AM05 predicts that Ti4ZnSiC2 in P-6m2 has a DOS near E_F (about ±0.2 eV) of 0.507 states/eV per atom. SCAN predicts that Re₃Ir in Pm3̄m, cubic ((001) in-plane biaxial strain of +2%) has a DOS near E_F (about ±0.2 eV) of 0.671 states/eV per atom, an average band velocity magnitude at E_F of 5.991 10⁵ m/s and a half-trace of the in-plane stress tensor (compression negative) of 11.33 GPa. SCAN gives B2 AgCd a DOS near E_F (about ±0.2 eV) of 0.246 states/eV per atom and an average band velocity magnitude at E_F of 15.70 10⁵ m/s. DFT-LDA gives Y₂Pt₄PbGa in P3̄m1, trigonal a DOS near E_F (about ±0.2 eV) of 0.562 states/eV per atom. rev-vdW-DF2 gives Cu₂NiSn in P4/mmm, tetragonal (uniaxial [110] strain of -1.5%) a DOS near E_F (about ±0.2 eV) of 0.431 states/eV per atom and an average band velocity magnitude at E_F of 7.199 10⁵ m/s. WC gives Cu6Pd2BiSb in P-6m2 (remark: doubtful) a DOS near E_F (about ±0.2 eV) of 0.359 states/eV per atom. GGA-PBEsol gives Ni₆BBi₂ in Fm3̄m, cubic (uniaxial [110] strain of -0.5%) a DOS near E_F (about ±0.2 eV) of 0.888 states/eV per atom, an E(ε) − E(0) of 0.039 meV per atom and a stress along the uniaxial loading direction (positive for tension) of -0.248 GPa. GGA-PBEsol gives Ti2Nb2Si3 in R-3m a DOS near E_F (about ±0.2 eV) of 0.472 states/eV per atom.